{"compound": "an O vacancy with added 2 F near the interface of SiO2 on the polar faces of 4H-SiC", "system": "0.7 Å into the amorphous SiO2 from interface 2, the C face, (000-1), of 4H-SiC against SiO2", "method": "HSE06", "remark": "one site in one model; its depth differs with its charge; this method missed its lab check", "Fermi level above the 4H-SiC VBM at which charge states 0 and -2 have equal formation energy [eV]": 2.59}